First-principles data

Calculations on LaLuAl2O6 (I-42m) with GGA-PBEsol yield an average volume per atom of 10.3 Å^3/atom.
With PET-OMAD-S (machine-learned potential), we obtain for AlNi2As (Pmn21, No. 31) an average volume per atom of 13.0 Å^3/atom.